{"formula": "5-ML WSe2 with AbA/BcB/AbA/BaB/AbA interlayer registry", "case": "anion positions in capital letters, lowest atomic plane first", "xc": "HSE06 on r2SCAN+rVV10 geometries", "remark": "not checked against measurements", "conduction band minimum at 0.53 of the way along Γ–K relative to the top vacuum level [eV]": -3.611, "fraction of the CBM state localized on layer 1 from the bottom [%]": 4, "fraction of the CBM state localized on layer 2 from the bottom [%]": 13, "fraction of the CBM state localized on layer 3 from the bottom [%]": 33, "fraction of the CBM state localized on layer 4 from the bottom [%]": 36, "fraction of the CBM state localized on layer 5 from the bottom [%]": 14}
{"formula": "5-layer stack of BN in Ab Ba Ac Cb Bc stacking", "case": "anion positions in capital letters, lowest atomic plane first", "xc": "HSE06 on r2SCAN+rVV10 geometries", "remark": "not checked against measurements", "CBM at M vs. vacuum (top surface) [eV]": -0.991, "fraction of the CBM state localized on layer 1 from the bottom [%]": 1, "fraction of the CBM state localized on layer 2 from the bottom [%]": 8, "fraction of the CBM state localized on layer 3 from the bottom [%]": 23, "fraction of the CBM state localized on layer 4 from the bottom [%]": 44, "fraction of the CBM state localized on layer 5 from the bottom [%]": 24}
{"formula": "5-layer stack of MoS2 in AbA BcB AbA BcB CaC stacking", "case": "anion positions in capital letters, lowest atomic plane first", "xc": "rev-vdW-DF2 with spin-orbit coupling", "remark": "not checked against measurements", "conduction band minimum at 0.56 of the way along Γ–K relative to the top vacuum level [eV]": -4.686, "fraction of the CBM state localized on layer 1 from the bottom [%]": 11, "fraction of the CBM state localized on layer 2 from the bottom [%]": 24, "fraction of the CBM state localized on layer 3 from the bottom [%]": 40, "fraction of the CBM state localized on layer 4 from the bottom [%]": 20, "fraction of the CBM state localized on layer 5 from the bottom [%]": 4}
{"formula": "5-ML WS2 with AbA/BcB/AbA/BaB/AbA interlayer registry", "case": "anion positions in capital letters, lowest atomic plane first", "xc": "rev-vdW-DF2 with spin-orbit coupling", "remark": "not checked against measurements", "conduction band minimum at 0.53 of the way along Γ–K relative to the top vacuum level [eV]": -4.361, "fraction of the CBM state localized on layer 1 from the bottom [%]": 11, "fraction of the CBM state localized on layer 2 from the bottom [%]": 22, "fraction of the CBM state localized on layer 3 from the bottom [%]": 41, "fraction of the CBM state localized on layer 4 from the bottom [%]": 16, "fraction of the CBM state localized on layer 5 from the bottom [%]": 10}